Calculated properties

When CuHf2LaP4 (space group #63) is calculated with HSE06, the computed band gap is 0.00 eV.